Simulation summary

hexagonal Mg2PtSi (P6_3/mmc), element: Pt; r2SCAN, with a core hole; average Pt 4f7/2 binding energy (core-hole method) 73.13 eV; site-to-site spread in Pt 4f7/2 binding energy (max − min) 0.00 eV
hexagonal ThPtP (P-6m2), element: Pt; r2SCAN, with a core hole; average Pt 4f7/2 binding energy (core-hole method) 72.61 eV; site-to-site spread in Pt 4f7/2 binding energy (max − min) 0.00 eV
monoclinic Pt5Bi8I3 (C2/m); r2SCAN, with a core hole; average Pt 4f7/2 binding energy (core-hole method) 71.73 eV; site-to-site spread in Pt 4f7/2 binding energy (max − min) 0.37 eV